First-principles data

1. Fe₃GaN (Cmcm, orthorhombic), (001) plane strained biaxially by +1.5%: HSE06 theoretical band gap 0.00 eV
2. Li2GeTe3 (Cc): HSE12 mean electron effective mass 0.49 electron masses
3. Cd₅HgS₃TeSe₂ (Cm, monoclinic), (001) plane strained biaxially by -2.4%: HSE06 theoretical band gap 0.99 eV
4. TiTaSTe₃ (P3m1, trigonal): LDA formation energy -0.72 eV per atom